Computed values

formula & space group & method & bulk modulus B0 [GPa] \\
\hline
Ca₃CoScO₆ & R3̄c, no. 167 & r2SCAN+U & 142 \\
Nb2VSi6 & C222 & r2SCAN meta-GGA & 183 \\
KZr2(PO4)3 & R-3c & r2SCAN meta-GGA & 123 \\
NiMnTe₃ & R3̄, no. 148 & r2SCAN meta-GGA & 51 \\
Sr₂MgZn₂ & Immm, no. 71 & r2SCAN meta-GGA & 30 \\
SrNi₂S₃ & P4₁2₁2, no. 92 & r2SCAN meta-GGA & 60 \\
Sr₂Pt₂Zn & Immm, no. 71 & r2SCAN meta-GGA & 72 \\
MnFe₃Sb₂(PO₄)₆ & P1, no. 1 & r2SCAN+U & 52 \\
Al3Sn(BO3)4 & R32 & r2SCAN meta-GGA & 199 \\
MnRu & Pm-3m & r2SCAN meta-GGA & 206 \\
Zr₂Ni₂Ga & P4/mbm, no. 127 & r2SCAN meta-GGA & 147 \\
V₄InC₂As & P6̄m2, no. 187 & r2SCAN meta-GGA & 160 \\
CoC₂O₄·4H₂O & P1̄, no. 2 & r2SCAN+U+rVV10 & 26 \\
CrGeSe₃ & P2₁/m, no. 11 & r2SCAN+rVV10 & 40 \\
TbBi₂O₄I & P4/mmm, no. 123 & r2SCAN meta-GGA & 73 \\
IrPt5 & Cmmm & r2SCAN meta-GGA & 287 \\